crystal & space group & case & theory & result \\
\hline
Hf3ZrC2N2 & C2/m & -1.2% biaxial strain in the (001) plane & DFT (PBE) & volume 12.0 Å³ per atom \\
HfSnO4 & I41/amd, #141 & - & PBE+D3(BJ)-ATM & mean electronic relative permittivity 4.929; long-wavelength refractive index (mean over directions) 2.220; birefringence (extraordinary less ordinary index) 0.231 \\